Formula & Symmetry & System & measured & Theory & Remark & Formation energy [eV/atom] \\
\hline
Al3SbAs2 & I-4m2 & - & - & PBEsol & - & -0.3 \\
α-BeSO$_4$ & - & - & formation enthalpy = -288.05 kcal/mol, or -2.0818 eV/atom (α, 298 K) & MACE-MPA-0 (machine-learned potential) & - & -2.0 \\
Re3Ga & Pm-3n & - & - & PBEsol & - & 0.3 \\
Al$_2$CuIr & P4/mmm, #123 & - & - & PBE & doubtful: it includes the strain energy of another functional's geometry & -0.5 \\
CsCl-type CuSc & - & - & - & PET-OMat-S (machine-learned potential) & - & -0.3 \\
GaInSc$_2$N$_4$ & Cmmm, #65 & - & - & PET-OMat-S (machine-learned potential) & - & -0.9 \\
AgAuSn2 & P-3m1 & - & - & r2SCAN & - & 0.0 \\
InAgNi$_2$ & Fm-3m, #225 & - & - & PET-OMat-S (machine-learned potential) & - & 0.0 \\
PtMo$_2$Ti & P4$_2$/mmc, #131 & - & - & PET-MAD-S 1.6 (machine-learned potential) & - & -0.4 \\
Al$_2$RuCo & P4/mmm, #123 & SL with (m, n) = (1, 1) & - & PBEsol & - & -0.6 \\
Ti$_2$CN & R-3m, #166 & - & - & PBE & doubtful: it includes the strain energy of another functional's geometry & -1.3 \\
GePbC2 & P-4m2 & - & - & LAK & - & 1.0 \\
NiOs3Al4 & Im-3m & - & - & PBEsol & - & -0.5 \\
AlZr$_2$HfN$_4$ & I-4m2, #119 & - & - & PBE & doubtful: it includes the strain energy of another functional's geometry & -1.5 \\
YPS4 & I-4 & - & - & AM05 & - & -0.9 \\
Al$_2$ScInN$_4$ & R-3m, #166 & - & - & PBE & - & -0.9 \\
NbTaVC$_3$ & I4mm, #107 & - & - & PBE & - & -0.6 \\
HfSiC2 & R3m & - & - & rev-vdW-DF2 & - & -0.1 \\
Cd$_2$SrSb$_2$ & P-3m1, #164 & - & - & PBEsol & - & -0.5 \\
Al$_3$P$_2$As & Imm2, #44 & - & - & PBEsol & - & -0.5 \\
AlRhRuW & P4mm, #99 & - & - & PET-OMat-S (machine-learned potential) & - & -0.5 \\
Al$_2$Ti & I4/mmm, #139 & - & - & r2SCAN & - & -0.3 \\
InGa2P3 & I-4m2 & - & - & PBEsol & - & -0.3 \\
AlInScN$_3$ & P3m1, #156 & - & - & PET-OMAD-S (machine-learned potential) & - & -1.0 \\